First-principles data

Task: estimate the r2SCAN result for the neutral Sn vacancy (site 5 of 6) in ordered Sn0.6Si0.4 in Cm (30-site supercell).
Answer: DOS near EF (about ±0.4 eV) 0.231 states/eV per atom

Task: estimate the BEEF-vdW result for Zn incorporated on the Pd sublattice (next to 2 Mg, 4 Mn and 6 Pd) in MgMn2Pd5 in C2/m (1 out of 20).
Answer: DOS near EF (about ±0.4 eV) 0.435 states/eV per atom, spin polarisation in the vicinity of the Fermi level 0.35 %, net spin magnetic moment per cell 0.290 Bohr magnetons and largest single-site spin moment (m_max) 3.866 Bohr magnetons

Task: estimate the HSE06 result for HfPt6Cu in P4/mmm.
Answer: DOS near EF (about ±0.4 eV) 0.612 states/eV per atom

Task: estimate the PBEsol result for Sc3Ru3ZnGa8 in Pm-3m (dopants on mutually distant sites).
Answer: DOS near EF (about ±0.4 eV) 0.402 states/eV per atom